DFT results

At the r2SCAN level, Al3N7Sc4 (space group R-3m) shows a harmonic mean of the directional hole effective masses of 0.452 m_e. At the PBEsol level, MgZnSn2O6 (space group R3) shows an elastic stiffness constant C33 of 218.9 GPa, an elastic stiffness constant C44 of 49.38 GPa and a harmonic mean of the directional hole effective masses of 2.067 m_e. At the PBE level, AlBGaP3 (space group P3m1) (remark: doubtful) shows an electron effective mass m* of 0.24 m_e. At the PBEsol level, O6PdSc2Sn (space group P-6m2) (cell parameters taken from NiSc2SnO6) shows an average nearest-neighbour interatomic distance of 2.009 angstrom and a mean Pd-site bond distance (CN = 5) of 1.991 angstrom. According to PBEsol, O8Si3Sn (space group C2) (at 3 GPa) has an electron effective mass m* of 0.61 m_e. At the PBE level, GeSi2 (space group I-4m2) ([001] axis strained uniaxially by +2%) (remark: without LO-TO splitting) shows a highest optical phonon frequency at Γ of 465 1/cm. According to PBE, GeNi3PtSi3 (space group Pm) has an electronic DOS in a window of about ±0.2 eV centered on the Fermi energy of 0.332 states/eV per atom. At the PBEsol level, K3Nb2O9Ta (space group Cmmm) ([010] axis strained uniaxially by -0.5%) shows a longest Nb–neighbour distance in the first coordination sphere of 1.995 angstrom and an average transverse strain of 0.136 %.